DFT results

tetragonal intermetallic HfTi$_{2}$Ru$_{3}$ [P4/mmm, #123]
functional: OFR2
average volume per atom: 15.0 A^3/atom

rhombohedral K$_{2}$Rb$_{2}$SeTe [R3m, #160]
functional: PBEsol
Voigt–Reuss–Hill shear modulus: 6.46 GPa
Young's modulus (Voigt–Reuss–Hill average): 16.91 GPa
max. Γ phonon freq. (computed cell): 109.9 1/cm
energy relative to the composition-weighted average of Rb$_{4}$SeTe and K$_{4}$SeTe in their R$\bar{3}$m forms: 7.137 meV per atom
ν$_{VRH}$: 0.309
longitudinal sound velocity v$_{l}$ (polycrystalline): 2.829 km s⁻¹

hexagonal SrPtAs (strontium platinum arsenide) [P$\bar{6}$m2, #187]
functional: rSCAN
D(E) averaged from about 0.2 eV below to about 0.2 eV above E$_{F}$: 0.462 states/eV per atom
mean carrier speed at the Fermi energy: 6.288 10⁵ m/s

monoclinic Zn$_{2}$Sn$_{2}$As$_{3}$Sb [C2, #5]
functional: PET-MAD-S 1.6 (machine-learned potential)
incompressibility: 55 GPa

CdSbAs [P3m1]
functional: HSE06
average volume per atom: 25.1 A^3/atom

1T-tantalum diselenide [P$\bar{3}$m1, #164], -2% uniaxial strain along [1-100]
functional: rVV10
remark: without LO-TO splitting
ω$_{max}$(Γ): 254 1/cm

monoclinic VB$_{4}$ (vanadium boride) [C2/m, #12]
functional: HSE06
calculated energy gap: 0.00 eV

rhombohedral Ra$_{2}$LaSbO$_{6}$ [R$\bar{3}$, #148], +0.75% uniaxial strain along [11-20]
functional: PBEsol
calculated energy gap: 3.83 eV

monoclinic VAsP [C2/m, #12]
functional: WC
calculated energy gap: 0.00 eV

monoclinic Ta$_{2}$ZrTiSi$_{2}$ (tantalum zirconium titanium silicide) [C2/m, #12]
functional: vdW-DF2
average volume per atom: 17.6 A^3/atom

orthorhombic TiMo$_{2}$TaSi$_{4}$ (titanium molybdenum tantalum silicide) [Pmm2, #25], +3% uniaxial strain along [010], other dimensions held
functional: PBEsol
remark: without LO-TO splitting
ω$_{max}$(Γ): 386 1/cm

TiN (titanium mononitride), +0.5% biaxial strain in the (001) plane
functional: r2SCAN
phonon contribution to the basal-plane electrical resistivity at 300 K: 17.99 μΩ cm
c-axis electron-phonon resistivity at 300 K: 16.39 μΩ cm
e-ph coupling constant: 0.777
electron mean free path at 300 K: 3.604 nm
observed: unstrained TiN (Fm-3m): resistivity 21.7 μΩ cm (bulk), resistivity 25 μΩ cm (bulk)

monoclinic TlPF$_{4}$ [C2, #5]
functional: r2SCAN
max. Γ phonon freq. (computed cell): 786.8 1/cm

monoclinic Cs$_{2}$Al$_{2}$As$_{2}$S [C2/m, #12], at 2 GPa
functional: HSE06
remark: without LO-TO splitting
ω$_{max}$(Γ): 432 1/cm

triclinic CaZrSiGeO$_{7}$ [P1, #1]
functional: r2SCAN
E$_{f}$: -3.01 eV atom⁻¹

cubic Ca$_{2}$AuAs (calcium gold arsenide) [Fm$\bar{3}$m, #225]
functional: PBEsol
wavenumber of the lowest-lying optical phonon at the Brillouin zone centre (negative if imaginary): 58.61 1/cm
lattice thermal conductivity at 300 K, averaged over x, y and z: 1.332 W/mK
direction-averaged lattice contribution to the thermal conductivity at 300 K with every element isotopically pure: 1.336 W/mK